First-principles data

Formula; Case; Method; Remark; Quadrupole coupling constant C_Q of ¹¹⁵In [MHz]
amorphous InGaZnO4; "In atom (bonded to 6 O; 3.37 Å from the defect) at interstitial H (charge -1; as H on metal; nearest metals Ga at 1.6 Å, In at 2.1 Å, In at 2.7 Å, Zn at 3.3 Å and In at 3.4 Å)"; LAK on r2SCAN geometries; "such values missed their lab check, which had only other elements; a learned potential made the glass; usually not the lowest form at this charge"; 121